Calculated properties

formula, space group, case, theory, result, experiment
hexagonal ZrWN₂, #174, -, r2SCAN, volume 11.8 Å³/atom, -
wurtzite zinc selenide(101̄0) surface, #186, 10.4 Å film, PBEsol, surface energy 0.37 J/m2, "ZnSe (F-43m): surface energy = 0.6 J/m² ((110) face, fracture energy, fracture experiments)"